Computed values

Within MACE-MPA-0 (machine-learned potential), CrO6VW in P-421m ((001) plane strained biaxially by +2.4%) is found to have a volume of 11.5 Å³/atom.